Crystal & Symmetry & Theory & Energy of formation [eV/atom] \\
\hline
C3H5ClN4O4 & P21/c & r2SCAN+rVV10 & -0.16 \\
orthorhombic Ca3Mg4Pt4 & Immm, no. 71 & r2SCAN & -0.83 \\
hexagonal LuFe4B & P6/mmm, no. 191 & r2SCAN & -0.19 \\
NiCoP2O7 & C2 & r2SCAN+U & -2.11 \\